- BiAgRb2Br6 (Fm-3m), -2% uniaxial strain along [111]: PET-OMat-S (machine-learned potential) volume 37.0 Å³ per atom
- Ga2IrSr2 (C2/m): DFT (r2SCAN) volume 25.6 Å³ per atom
- AgAuBaGe2 (I-4m2): DFT (r2SCAN) volume 22.8 Å³ per atom
- Y4As3P (Pm-3m): PET-OMat-S (machine-learned potential) volume 24.3 Å³ per atom
- Nb2SbO7F (Cmmm), -1.5% biaxial strain in the (001) plane: DFT (r2SCAN) volume 11.7 Å³ per atom
- GaCu9Sc2 (P4/mmm): MACE-MPA-0 (machine-learned potential) volume 13.9 Å³ per atom
- AuZrMg (P4/nmm): HISS volume 20.3 Å³ per atom
- MgGa2SnN4 (Pmm2): DFT (r2SCAN) volume 12.7 Å³ per atom
- Rb4KNaSb2 (P-6m2): DFT (PBEsol) volume 42.7 Å³ per atom
- CGa4Cl6O (R3m), at 1 GPa: r2SCAN+D3(BJ) volume 23.9 Å³ per atom
- LiAgCrO4 (I-4), +2.4% uniaxial strain along [001]: DFT (PBEsol) volume 14.3 Å³ per atom
- LaAuSbBi (Pmm2), -1% uniaxial strain along [001]: PET-OMAD-S (machine-learned potential) volume 26.0 Å³ per atom